Simulation summary

amorphous GeSiTe (atomic ratio Ge:Si:Te = 20:31:49) by r2SCAN+rVV10 (remark: a learned potential made the glass) => density (d) 4.557 g/cc, modulus of elasticity 28.696 GPa, mean coordination number (MCN) 2.990, average nearest-neighbor bond length 2.543 Å, per-atom formation energy 0.061 eV per atom
amorphous SbTeSe (atomic ratio Sb:Te:Se = 20:43:37) by r2SCAN+rVV10 (remark: a learned potential made the glass) => mass per unit volume 5.47 g/cc